a mean-field microkinetic model on optB88-vdW//rev-vdW-DF2 (worse than guessing on published processes) predicts that rhodium thermal ALD on the Rh(211) surface by alternating Rh(CH<sub>2</sub>CHCH<sub>2</sub>)(CO)<sub>2</sub> and O<sub>2</sub> pulses (doses: 10 Pa for 2 s then 100 Pa for 10 s, with 5 s purges) (remark: this model missed its lab check; every site acts as a step edge in the model; the precursor already loosens a ligand as it lands; the model has no sink for the precursor's carbon, so any that stays limits growth; saturation is unsure, as dense layers rebuild the surface; self-limited growth) has a net Rh atom uptake per ALD cycle at 300 °C of 12 atoms/nm².
a mean-field microkinetic model on optB88-vdW//rev-vdW-DF2 (worse than guessing on published processes) predicts that thermal ALD of RhSi on Si-terminated MnP-type RhSi(011) (axes b < a < c) from Rh(acac)3, then SiH3CH3 (doses: 10 Pa for 2 s then 100 Pa for 10 s, with 5 s purges, acac: acetylacetonate) (remark: this model missed its lab check; growth from the precursor alone may be false; the model has no sink for the precursor's carbon, so any that stays limits growth; no growth of RhSi, with solid C favoured; that may be false, as this functional puts deposition too far uphill; not yet steady) has a net Rh atom uptake per ALD cycle at 100 °C of 0.00 atoms/nm², a net Si atom uptake per ALD cycle at 100 °C of 0.00 atoms/nm², a net Rh atom uptake per ALD cycle at 200 °C of 0.00 atoms/nm² and a net Si atom uptake per ALD cycle at 200 °C of 0.00 atoms/nm².